ErAG (Er3Al5O12): theory against experiment

Lattice constant a: calculated: PBE0 11.93 Å; r2SCAN 11.93 Å; optB86b-vdW 11.98 Å; HSE06 11.93 Å; PBE+D3 11.97 Å; revTPSS 11.97 Å; PBE 12.05 Å; PBEsol 11.92 Å; SCAN 11.9 Å; vdW-DF2 12.2 Å; HSEsol 11.85 Å; r2SCANh 11.9 Å; LDA 11.8 Å; LAK 12.01 Å | lab: 11.98 Å (garnet)
Density: calculated: r2SCANh 6.52 g/cm³; r2SCAN 6.48 g/cm³; PBE0 6.48 g/cm³ | lab: 6.397 g/cm³ (garnet); 6.43 g/cm³ (garnet); 6.4 g/cm³ (garnet, from lattice constants); 6.36 g/cm³ (garnet)
Debye temperature: calculated: RPBE 596 K; PBE 608 K; B3LYP 633 K; vdW-DF-cx 619 K; vdW-DF3-opt2 620 K; revTPSS 616 K; BEEF-vdW 613 K; vdW-DF2 610 K; LDA 633 K; SCAN 637 K; PBE0 637 K; PBEsol 618 K; HSE06 637 K; r2SCAN+D3 643 K | lab: 630 K